Simulation summary

Crystal  Case  Method  Remark  Result
Si(100)-(2×1), with one Cl on each dimer atom  etch step (*Si)2(*SiCl)SiCl + Cl2(g) → (*Si)2SiCl2 + *SiCl2 (Cl2 breaking the Si-Si dimer bond; biaxially strained by -2%), 1.14 nm² cell  r2SCAN+rVV10  -  length of the new Si-Cl bond in the product (shorter of two) 2.11 Å; length of the new Si-Cl bond in the product (longer of two) 2.11 Å
Si$_{0.5}$Ge$_{0.5}$(100) with Si–OH and Ge–H on every dimer, alternating between the two sides of the row  etch step (*Ge)2(*GeH)Si(OH) + HCl(g) → (*Ge)2SiCl(OH) + *GeH2 (HCl breaking the Si-Ge dimer bond), Si site, starting coordination 1 O (1.66 Å) + 3 Ge (2.39, 2.39, 2.46 Å), rupture of the 2.46 Å bond, lateral cell area 1.22 nm²  r2SCAN+rVV10  one random arrangement of the alloy  length of the new Si-Cl bond in the product 2.07 Å; length of the new Ge-H bond in the product 1.52 Å